Simulation summary

With optB86b-vdW on r2SCAN geometries, we obtain for solute Os atoms in HfB2 [P6/mmm] (element-rich limits at μ_i = μ_i(pure element) or where a vacancy formation energy reaches zero, other compounds neglected) (remark: the same calculation in r2SCAN missed its lab check; may not be converged with the cell's size; this route is in doubt) an activation energy for Hf-vacancy-mediated diffusion at equilibrium under Hf-rich conditions, referenced to the most stable site of 9.50 eV and an equilibrium activation energy Q for diffusion via Hf vacancies in the B-rich limit, measured from its lowest-energy site of 6.38 eV.
With PBEsol on r2SCAN geometries, we obtain for solute Fe atoms in HfN [Fm-3m] (element-rich limits at μ_i = μ_i(pure element) or where a vacancy formation energy reaches zero, other compounds neglected) (remark: the same calculation in r2SCAN missed its lab check) an activation energy for Hf-vacancy-mediated diffusion at equilibrium under Hf-rich conditions, referenced to the most stable site of 5.33 eV, an equilibrium activation energy Q for diffusion via N vacancies in the Hf-rich limit, measured from its lowest-energy site of 2.64 eV, an equilibrium activation energy Q for diffusion via Hf vacancies in the N-rich limit, measured from its lowest-energy site of 3.12 eV and an activation energy for N-vacancy-mediated diffusion at equilibrium under N-rich conditions, referenced to the most stable site of 8.01 eV.